Relaxed structures from a DFT study of a free-standing 1.05 nm thick (0001) film of VSi2 (P6222); 5 atomic layers

They can include metastable forms, forms that only their symmetry keeps from distorting, and reference structures, such as a clean host or a free molecule. Many lattices were held, and may come from another functional.

A film (10 Si and 5 V atoms), relaxed in PBEsol:
15
Lattice="4.5326 0 0 2.2663 3.9254 0 0 0 23.4" pbc="T T F"
Si 4.559 1.34 7.432
Si 2.24 2.585 7.432
V 2.266 0 7.56
Si 3.428 0.64 9.581
V 1.133 1.963 9.613
Si 3.371 3.285 9.581
Si 1.113 0.643 11.7
V 3.399 1.963 11.7
Si 5.686 3.283 11.7
V 2.266 0 13.787
Si 4.53 1.276 13.819
Si 2.269 2.649 13.819
V 1.133 1.963 15.84
Si 3.359 0.647 15.968
Si 3.44 3.278 15.968

A film (10 Si and 5 V atoms), relaxed in r2SCAN:
15
Lattice="4.5326 0 0 2.2663 3.9254 0 0 0 23.4" pbc="T T F"
Si 4.558 1.344 7.424
Si 2.241 2.581 7.424
V 2.266 0 7.551
Si 3.433 0.636 9.575
V 1.133 1.963 9.611
Si 3.366 3.289 9.575
Si 1.108 0.64 11.7
V 3.399 1.963 11.7
Si 5.691 3.286 11.7
V 2.266 0 13.789
Si 4.531 1.27 13.825
Si 2.268 2.655 13.825
V 1.133 1.963 15.849
Si 3.356 0.65 15.976
Si 3.443 3.276 15.976

A film (10 Si and 5 V atoms, net moment 4 μB), relaxed in r2SCAN:
15
Lattice="4.5326 0 0 2.2663 3.9254 0 0 0 23.4" pbc="T T F"
Si 4.555 1.332 7.437
Si 2.244 2.593 7.437
V 2.266 0 7.509
Si 3.43 0.641 9.579
V 1.133 1.963 9.6
Si 3.369 3.284 9.579
Si 1.106 0.639 11.7
V 3.399 1.963 11.7
Si 5.693 3.287 11.7
V 2.266 0 13.8
Si 4.529 1.275 13.821
Si 2.27 2.65 13.821
V 1.133 1.963 15.891
Si 3.368 0.647 15.963
Si 3.431 3.279 15.963
